DFT results

Compound  Space group  Theory  Remark  Bulk modulus B [GPa]
MnFeNi$_2$  R3m, no. 160  SevenNet-l3i5 (machine-learned potential)  -  332
MgCdZnS$_3$  P6$_3$mc, no. 186  PET-OMAD-S (machine-learned potential)  -  62
Pd$_4$Cu$_3$Al$_2$  P$\bar{3}$m1, no. 164  GGA-PBEsol  -  178
BaEuCu$_2$Ga$_4$  Amm2, no. 38  r²SCAN  -  55
LaPdAuSn2  P21/m  GGA-PBEsol  -  99
Ga$_4$AlN$_2$P$_3$  R3m, no. 160  PET-OMAD-S (machine-learned potential)  -  101
ZrCoPt2  I4/mmm  SevenNet-l3i5 (machine-learned potential)  -  199
Nb3CN2  P21  GGA-PBEsol  doubtful: it relaxed to a cell whose proportions differ from the given one's by over 8%  331